DFT results

Crystal & System & Functional & Remark & Stable charge across the gap of amorphous La2O3 [e] \\
\hline
V_O with added F near the a-La₂O₃/a-HfO₂ interface & d_int = 0.5 Å (in a-HfO₂, from interface #1) & HISS & one site in one model; shallow levels aren't counted & 1 \\